Computed values

When orthorhombic tridymite (silica) (C222_1) ((001) plane strained biaxially by +2.4%, remaining dimensions unchanged) is calculated with PBE+D3(BJ), the E_strain is 3.984 meV/atom and the mean in-plane normal stress in the tension-positive convention is 1.884 GPa.
We ran GGA-PBEsol on cesium germanium iodide (R3m) ((11-20) plane strained biaxially by +1%, remaining dimensions unchanged) (remark: doubtful) and found that its E_strain is 0.793 meV/atom.
When Al9Pt2 (P2_1/c) ((001) plane strained biaxially by +2.25%) is calculated with GGA-PBEsol (remark: doubtful), the E_strain is 11.25 meV/atom.
We ran CHGNet 0.3.0 (machine-learned potential) on V2TiHfO8 (C222) ((010) plane strained biaxially by -1.5%) and found that its E_strain is 4.040 meV/atom and its mean in-plane normal stress in the tension-positive convention is -3.486 GPa.
When indium(III) telluride (Imm2) (uniaxial [001] strain of +1%) is calculated with GGA-PBE, the E_strain is 0.199 meV/atom and the uniaxial normal stress (compression negative) is 0.168 GPa.
We ran GGA-PBEsol on divanadium hydride (I4_1/amd) ((001) plane strained biaxially by -3%, remaining dimensions unchanged) (remark: doubtful) and found that its E_strain is 28.10 meV/atom.
We ran SevenNet-l3i5+D3(BJ) (machine-learned potential) on NiAs-type magnesium telluride (P6_3/mmc) ((10-10) plane strained biaxially by -1%) and found that its E_strain is 1.273 meV/atom and its mean in-plane normal stress in the tension-positive convention is -0.810 GPa.
We ran rigid-ion Morse (force field) on SnGeSi2O8 (Cmm2) (-2% biaxial strain in the (001) plane) and found that its E_strain is 11.93 meV/atom and its mean in-plane normal stress in the tension-positive convention is -10.50 GPa.